Ca2CdSbBi (space group Cmc21, no. 36), Va(Cd)⁰ defect, 30-atom supercell, referenced to the pure elements
functional: r2SCAN+D3(BJ)-ATM
remark: doubtful: it includes the strain energy of another functional's geometry
formation energy: 1.60 eV

MnFe4Co (space group P3m1, no. 156), Mn(Co)⁰ defect, 54-atom supercell, referenced to the pure elements
functional: PBEsol
formation energy: -0.40 eV

TaPd2Cu (space group I4/mmm, no. 139), Cu(Pd)⁰ defect, 32-atom supercell, referenced to the pure elements
functional: PBEsol
formation energy: 1.27 eV

Au4Ag5InSn2 (space group P3m1, no. 156), Ag(In)⁰ defect, 48-atom supercell, referenced to the pure elements
functional: MS-PBEl
remark: doubtful: it includes the strain energy of another functional's geometry
formation energy: -0.16 eV

HfPt4Se10 (space group P-3m1, no. 164), Va(Se)⁰ defect (site 1 of 5), 45-atom supercell, referenced to the pure elements
functional: rVV10
formation energy: 1.78 eV

Rh4PtAl5 (space group P4/mmm, no. 123), Va(Al)⁰ defect (site 2 of 3), 40-atom supercell, referenced to the pure elements
functional: BLYP
remark: doubtful: it includes the strain energy of another functional's geometry
formation energy: 0.67 eV

ordered W0.25Mo0.75Se0.5Te1.5 (space group Cm, no. 8), Va(Se)⁰ defect (site 1 of 2), 24-atom supercell, referenced to the pure elements
functional: TM
remark: doubtful: it includes the strain energy of another functional's geometry
formation energy: 3.63 eV

ordered Ga0.75Al0.25P0.25As0.75 (space group Pc, no. 7), Va(As)⁰ defect (next to 2 Al and 2 Ga), 32-atom supercell, referenced to the pure elements
functional: PBEsol
formation energy: 2.26 eV

Rb2PdF2Cl2 (space group Cmmm), neutral Pd interstitial, 28-atom cell, from the pure elements
functional: PBEsol
formation energy: 1.60 eV

PtTa2Se6, Va(Ta)⁰ defect in a sheet, 27-atom supercell, referenced to the pure elements
functional: PBEsol
formation energy: 5.09 eV

CaPtGe (space group P31m, no. 157), Ca(Pt)⁰ defect (next to 6 Ca and 3 Ge), 27-atom supercell, referenced to the pure elements
functional: r²SCAN
formation energy: 3.14 eV

RbBe2F5 (space group C2), neutral H interstitial, 32-atom cell, from the pure elements
functional: PBEsol
formation energy: 2.47 eV

In3Ga4P5As2 (space group Cm, no. 8), Ga(P)⁰ defect (site 2 of 5), 42-atom supercell, referenced to the pure elements
functional: r2SCAN+D3(BJ)-ATM
remark: doubtful
formation energy: 2.36 eV

AgPd2AuO4 (space group P2/m), neutral Pd vacancy (4-fold site), 24-atom cell, from the pure elements
functional: PBEsol
formation energy: 2.01 eV

HfPd14Ag (space group P4/mmm, no. 123), Va(Pd)⁰ defect (site 1 of 5), 32-atom supercell, referenced to the pure elements
functional: MACE-MPA-0 (machine-learned potential)
formation energy: 1.42 eV

V4AlSe8 (space group F-43m, no. 216), Al(i)⁰ defect, 26-atom supercell, referenced to the pure elements
functional: PET-OMat-S (machine-learned potential)
formation energy: 1.03 eV

ordered SrPd2P0.5As1.5 (space group P-4m2, no. 115), Pd(As)⁰ defect (4-fold site), 40-atom supercell, referenced to the pure elements
functional: PET-MAD-S 1.6 (machine-learned potential)
formation energy: 0.56 eV

In5AlP6 (space group Pmm2, no. 25), Al(P)⁰ defect (site 3 of 4), 24-atom supercell, referenced to the pure elements
functional: r2SCAN+D4
remark: doubtful: it includes the strain energy of another functional's geometry
formation energy: 3.00 eV

Ir3InAl2 (space group P4/mmm), neutral N interstitial, 24-atom cell, from the pure elements
functional: r2SCAN-L
remark: doubtful: it includes the strain energy of another functional's geometry
formation energy: 2.94 eV

Ba2SrPbSe4 (space group P2/m), neutral Se vacancy (next to 3 Ba, 1 Pb and 2 Sr), 32-atom cell, from the pure elements
functional: SevenNet-0 (machine-learned potential)
formation energy: 2.29 eV

SnGe5Si8 (space group R3m, no. 160), Ge(Si)⁰ defect (site 1 of 8), 42-atom supercell, referenced to the pure elements
functional: r²SCAN
formation energy: -0.04 eV

CdPd3O4 (space group Pm-3n), neutral Cd interstitial, 32-atom cell, from the pure elements
functional: r2SCAN+rVV10
formation energy: 4.72 eV

ordered Y4Ge2.5Sn0.5 (space group I-4, no. 82), Sn(Ge)⁰ defect (site 1 of 2), 28-atom supercell, referenced to the pure elements
functional: r2SCAN+SOC
remark: doubtful: it includes the strain energy of another functional's geometry
formation energy: 0.46 eV

Cs2MgI4 (space group I4/mmm), neutral Cs vacancy, 35-atom cell, from the pure elements
functional: BEEF-vdW
remark: doubtful: it includes the strain energy of another functional's geometry
formation energy: 4.21 eV

ScZrSi (space group P4/nmm, no. 129), Va(Si)⁰ defect, 24-atom supercell, referenced to the pure elements
functional: PBEsol
formation energy: 3.20 eV

HfCoGe (space group P4/nmm), neutral Ge vacancy, 24-atom cell, from the pure elements
functional: LDA
remark: doubtful: it includes the strain energy of another functional's geometry
formation energy: 3.88 eV

Ga3Al3PAs5 (space group Pm, no. 6), Va(As)⁰ defect (site 5 of 5), 24-atom supercell, referenced to the pure elements
functional: PBEsol
formation energy: 3.20 eV

TiTe (titanium monotelluride) (space group I41md, no. 109), N(i)⁰ defect, 36-atom cell, Ti-rich growth conditions
functional: PBEsol
formation energy: -0.25 eV

NbSi4C5 (space group I-4m2, no. 119), Va(C)⁰ defect (site 3 of 3), 50-atom supercell, referenced to the pure elements
functional: HSE06
remark: doubtful: it includes the strain energy of another functional's geometry
formation energy: 0.10 eV

SrNi2Si (space group Pmmn, no. 59), Va(Ni)⁰ defect, 32-atom supercell, referenced to the pure elements
functional: r²SCAN
formation energy: 1.13 eV

SrRu2IrGa4 (space group R-3m, no. 166), Sr(i)⁰ defect, 32-atom supercell, referenced to the pure elements
functional: r2SCAN+SOC
remark: doubtful: it includes the strain energy of another functional's geometry
formation energy: 3.68 eV

Nb2CN (space group Cmc21, no. 36), C(N)⁰ defect, 32-atom supercell, referenced to the pure elements
functional: PET-MAD-S 1.6 (machine-learned potential)
formation energy: 2.14 eV